compound; symmetry; system; functional; result
lead bismuth tin oxide (PbBi2SnO6); R3; -; HSE06 hybrid DFT; computed minimum direct band gap 3.552 eV
SnZrF6; Fm-3m; -; HSE06 hybrid DFT; formation energy per atom -3.31 eV per atom
tantalum titanium tungsten carbide (Ta2TiWC3); R3m; -; DFT (PBEsol); "DOS near EF (about ±0.2 eV) 0.492 states/eV per atom; shear modulus (VRH average) 131.8 GPa; Hill-averaged Young's modulus 343.8 GPa; elastic constant C11 488.3 GPa; elastic constant C12 142.2 GPa; elastic constant C13 224.4 GPa"
indium gallium aluminum arsenide (In2GaAl2As5); R3m; at p = 1 GPa; r2SCAN meta-GGA; cell volume per atom 24.7 Å³/atom
Zr2Al3 intermetallic; P4/m; -; r2SCAN-L; cell volume per atom 18.4 Å³/atom
CaZn2PCl3; Pm; -; PET-OMAD-S+D3(BJ) (machine-learned potential); lowest zone-center optical phonon frequency (negative if imaginary) 54.77 cm^-1
Cu3NCl2I; Pm; -; r2SCAN meta-GGA; cell volume per atom 20.5 Å³/atom
InAl3B2As6; P3m1; -; HSE06 hybrid DFT; computed band gap 0.00 eV